LAK with a full core hole on r2SCAN geometries predicts that an O atom (neighbours Zn at 1.85 Å (which has 4 O), Zn at 1.92 Å (4 O), In at 2.08 Å (6 O)) in a-InGaZnO4 (cooling rate 270 K/ps) (no defects, quench #2, broadening = 1 eV, energy calibrated to expt. ZnO peak) (remark: such values missed their lab check; a learned potential made the glass) has a rising-edge energy at 0.25 Mb in the O K-edge absorption spectrum of 531.43 eV, a center of gravity of the O K-edge absorption from 528 to 548 eV of 538.68 eV, a X-ray absorption peak energy Ep (O K edge, 1st of 4 peaks) of 533.0 eV, an O K-edge NEXAFS peak energy (2nd peak out of 4) of 537.5 eV, an O K-edge XANES peak position (peak 3 of 4) of 542.1 eV and an O K-edge XAS peak position (4th of 4 peaks) of 544.3 eV. r2SCAN with a full core hole gives an O atom (neighbours Ga at 1.84 Å (which has 4 O), Zn at 1.95 Å (4 O), Ga at 1.98 Å (5 O)) in amorphous In-Ga-Zn-O (In:Ga:Zn = 1:2:1) (no defects, quench #4, broadening = 1 eV, energy calibrated to expt. ZnO peak) (remark: such values missed their lab check; a learned potential made the glass) a rising-edge energy at 0.25 Mb in the O K-edge absorption spectrum of 532.43 eV, a center of gravity of the O K-edge absorption from 528 to 548 eV of 538.71 eV, a X-ray absorption peak energy Ep (O K edge, 1st of 4 peaks) of 534.2 eV, an O K-edge NEXAFS peak energy (2nd peak out of 4) of 539.8 eV, an O K-edge XANES peak position (peak 3 of 4) of 542.5 eV and an O K-edge XAS peak position (4th of 4 peaks) of 546.4 eV. r2SCAN with half a core hole gives an O atom (neighbours Ga at 1.94 Å (which has 5 O), Ga at 2.01 Å (5 O), Ga at 2.04 Å (6 O), Ga at 2.04 Å (5 O)) in Ga2O3 with an amorphous structure (no defects, quench #4, broadening = 1 eV, energy calibrated to expt. ZnO peak) (remark: such values missed their lab check; a learned potential made the glass) a rising-edge energy at 0.25 Mb in the O K-edge absorption spectrum of 532.68 eV, a center of gravity of the O K-edge absorption from 528 to 548 eV of 539.60 eV, a X-ray absorption peak energy Ep (O K edge, 1st of 2 peaks) of 534.6 eV and an O K-edge NEXAFS peak energy (2nd peak out of 2) of 541.6 eV. LAK with a full core hole on r2SCAN geometries gives an O atom (neighbours Ga at 1.81 Å (which has 4 O), Ga at 1.83 Å (4 O), In at 2.19 Å (6 O); 1.63 Å from the defect) at an O vacancy (charge +2; the missing O was bonded to 1 In and 3 Ga; nearest metals In at 2.0 Å, Ga at 2.3 Å, Ga at 2.5 Å, Ga at 2.6 Å and Ga at 2.9 Å) in amorphous In-Ga mixed oxide with a molar In-to-Ga ratio of 1:1 (spectral broadening 1 eV, measured ZnO peak used as the energy calibration standard) (remark: such values missed their lab check; a learned potential made the glass) a rising-edge energy at 0.25 Mb in the O K-edge absorption spectrum of 532.16 eV, a center of gravity of the O K-edge absorption from 528 to 548 eV of 539.22 eV, a X-ray absorption peak energy Ep (O K edge, 1st of 6 peaks) of 533.7 eV, an O K-edge NEXAFS peak energy (2nd peak out of 6) of 535.1 eV, an O K-edge XANES peak position (peak 3 of 6) of 537.0 eV and an O K-edge XAS peak position (4th of 6 peaks) of 541.4 eV. r2SCAN with half a core hole gives an O atom (of a hydroxyl; neighbours In at 2.24 Å (which has 5 O), In at 2.33 Å (6 O), In at 2.37 Å (6 O), Zn at 2.49 Å (5 O); H at 0.972 Å; 0.97 Å from the defect) at interstitial H (charge +1; as a hydroxyl; nearest metals Zn at 2.5 Å, In at 2.7 Å, Zn at 2.7 Å, In at 2.8 Å and Zn at 2.8 Å) in amorphous In-Ga-Zn-O (In:Ga:Zn = 3:1:1) (spectral broadening 1 eV, measured ZnO peak used as the energy calibration standard) (remark: such values missed their lab check; a learned potential made the glass) a rising-edge energy at 0.25 Mb in the O K-edge absorption spectrum of 533.62 eV, a center of gravity of the O K-edge absorption from 528 to 548 eV of 539.80 eV, a X-ray absorption peak energy Ep (O K edge, 1st of 4 peaks) of 535.7 eV, an O K-edge NEXAFS peak energy (2nd peak out of 4) of 538.7 eV, an O K-edge XANES peak position (peak 3 of 4) of 541.1 eV and an O K-edge XAS peak position (4th of 4 peaks) of 544.8 eV. r2SCAN with half a core hole gives an O atom (neighbours Ga at 1.82 Å (which has 4 O), Zn at 1.97 Å (5 O), In at 2.03 Å (6 O)) in amorphous In-Ga-Zn-O (In:Ga:Zn = 1:3:6) (no defects, quench #4, broadening = 1 eV, energy calibrated to expt. ZnO peak) (remark: such values missed their lab check; a learned potential made the glass) a rising-edge energy at 0.25 Mb in the O K-edge absorption spectrum of 531.73 eV, a center of gravity of the O K-edge absorption from 528 to 548 eV of 538.94 eV, a X-ray absorption peak energy Ep (O K edge, 1st of 3 peaks) of 534.4 eV, an O K-edge NEXAFS peak energy (2nd peak out of 3) of 537.0 eV and an O K-edge XANES peak position (peak 3 of 3) of 543.8 eV. r2SCAN with half a core hole predicts that an O atom (neighbours Ga at 1.85 Å (which has 5 O), Zn at 1.97 Å (4 O), Zn at 2.02 Å (4 O), In at 2.25 Å (4 O); 2.87 Å from the defect) at an O vacancy (charge 0; the missing O was bonded to 2 In and 1 Ga; nearest metals In at 1.5 Å, In at 1.6 Å, Ga at 2.9 Å, Ga at 3.1 Å and In at 3.4 Å) in amorphous In-Ga-Zn oxide (In:Ga:Zn = 3:1:2) (1 eV broadening, energy scale calibrated to ZnO's measured peak) (remark: such values missed their lab check; a learned potential made the glass; it may ionize in a larger cell; includes a lasting rearrangement of the glass) has a rising-edge energy at 0.25 Mb in the O K-edge absorption spectrum of 531.84 eV, a center of gravity of the O K-edge absorption from 528 to 548 eV of 539.25 eV, a X-ray absorption peak energy Ep (O K edge, 1st of 3 peaks) of 535.9 eV, an O K-edge NEXAFS peak energy (2nd peak out of 3) of 540.2 eV and an O K-edge XANES peak position (peak 3 of 3) of 543.1 eV. LAK with a full core hole on r2SCAN geometries predicts that an O atom (neighbours In at 2.06 Å (which has 6 O), In at 2.07 Å (5 O), In at 2.23 Å (6 O)) in amorphous In2O3 (defect-free, quenched sample 4, 1 eV broadening, energy scale calibrated to ZnO's measured peak) (remark: such values missed their lab check; a learned potential made the glass) has a rising-edge energy at 0.25 Mb in the O K-edge absorption spectrum of 531.05 eV, a center of gravity of the O K-edge absorption from 528 to 548 eV of 538.10 eV, a X-ray absorption peak energy Ep (O K edge, 1st of 2 peaks) of 533.7 eV and an O K-edge NEXAFS peak energy (2nd peak out of 2) of 537.6 eV. LAK with a full core hole on r2SCAN geometries predicts that an O atom (neighbours Zn at 2.03 Å (which has 4 O), Zn at 2.03 Å (4 O), In at 2.13 Å (6 O), In at 2.25 Å (6 O)) in amorphous In-Ga-Zn oxide (In:Ga:Zn = 2:1:1) (defect-free, quenched sample 4, 1 eV broadening, energy scale calibrated to ZnO's measured peak) (remark: such values missed their lab check; a learned potential made the glass) has a rising-edge energy at 0.25 Mb in the O K-edge absorption spectrum of 531.79 eV, a center of gravity of the O K-edge absorption from 528 to 548 eV of 538.13 eV, a X-ray absorption peak energy Ep (O K edge, 1st of 4 peaks) of 533.4 eV, an O K-edge NEXAFS peak energy (2nd peak out of 4) of 535.3 eV, an O K-edge XANES peak position (peak 3 of 4) of 537.4 eV and an O K-edge XAS peak position (4th of 4 peaks) of 547.0 eV. r2SCAN with a full core hole gives an O atom (neighbours Ga at 1.87 Å (which has 4 O), In at 2.09 Å (5 O), In at 2.10 Å (4 O); 2.35 Å from the defect) at an O vacancy (charge 0; the missing O was bonded to 3 In; nearest metals In at 1.7 Å, In at 2.1 Å, In at 2.1 Å, In at 3.1 Å and In at 3.6 Å) in amorphous In-Ga-Zn-O (In:Ga:Zn = 10:1:1) (spectral broadening 1 eV, measured ZnO peak used as the energy calibration standard) (remark: such values missed their lab check; a learned potential made the glass) a rising-edge energy at 0.25 Mb in the O K-edge absorption spectrum of 531.25 eV, a center of gravity of the O K-edge absorption from 528 to 548 eV of 538.57 eV, a X-ray absorption peak energy Ep (O K edge, 1st of 3 peaks) of 534.2 eV, an O K-edge NEXAFS peak energy (2nd peak out of 3) of 535.5 eV and an O K-edge XANES peak position (peak 3 of 3) of 539.0 eV. r2SCAN with a full core hole gives an O atom (of a hydroxyl; neighbours Zn at 1.96 Å (which has 5 O), Zn at 2.05 Å (4 O), In at 2.25 Å (5 O); H at 0.976 Å; 0.98 Å from the defect) at interstitial H (charge +1; as a hydroxyl; nearest metals Zn at 2.3 Å, Zn at 2.5 Å, In at 2.7 Å, Zn at 2.7 Å and In at 2.9 Å) in amorphous In-Zn oxide (In:Zn = 1:1) (1 eV broadening, energy scale calibrated to ZnO's measured peak) (remark: such values missed their lab check; a learned potential made the glass; includes a lasting rearrangement of the glass) a rising-edge energy at 0.25 Mb in the O K-edge absorption spectrum of 533.90 eV, a center of gravity of the O K-edge absorption from 528 to 548 eV of 539.37 eV, a X-ray absorption peak energy Ep (O K edge, 1st of 2 peaks) of 537.4 eV and an O K-edge NEXAFS peak energy (2nd peak out of 2) of 544.2 eV. LAK with a full core hole on r2SCAN geometries gives an O atom (neighbours Zn at 1.89 Å (which has 4 O), In at 2.04 Å (5 O), In at 2.05 Å (5 O)) in amorphous In-Ga-Zn-O (In:Ga:Zn = 4:2:3) (no defects, quench #3, broadening = 1 eV, energy calibrated to expt. ZnO peak) (remark: such values missed their lab check; a learned potential made the glass) a rising-edge energy at 0.25 Mb in the O K-edge absorption spectrum of 531.23 eV, a center of gravity of the O K-edge absorption from 528 to 548 eV of 538.31 eV, a X-ray absorption peak energy Ep (O K edge, 1st of 4 peaks) of 533.4 eV, an O K-edge NEXAFS peak energy (2nd peak out of 4) of 535.2 eV, an O K-edge XANES peak position (peak 3 of 4) of 537.6 eV and an O K-edge XAS peak position (4th of 4 peaks) of 544.3 eV.